First-principles data

## Ni-Al compound Ni$_{2}$Al$_{3}$ (#164), interstitial iodine (I$_\text{i}$) diffusion, kick-out configuration with I in place of Al at the energy minimum, transport along the fastest axis [001], 1 bar I2 atmosphere, hypothetical dilute solution with no compound forming
r2SCAN+rVV10 + harmonic transition-state theory on rescaled r2SCAN geometries and vibrations results
remark: not checked against measurements; the lowest interstitial has a host atom off its site, which may take a high barrier to reach; in the undisturbed crystal it would dissolve less, bind to vacancies much more strongly and perhaps move faster; one saddle of the network is mostly a move of host atoms, with an assumed prefactor; reaching this path from the most stable site may cost more
base-10 logarithm of the permeability in atoms per meter per second at 100 °C: -59.2
base-10 logarithm of the permeability in atoms per meter per second at 400 °C: -25.2
base-10 logarithm of the permeability in atoms per meter per second at 800 °C: -9.3